First-principles data

At the PBE level, rhombohedral PbSiC$_{2}$ [R3m] shows a ρ of 7.490 g/cm^3, an avg. NN distance r$_{NN}$ of 1.983 Å, a cell length a of 3.419 Å, a c of 17.04 Å and a mean distance between the lead site and the 4 closest atoms of 2.230 Å.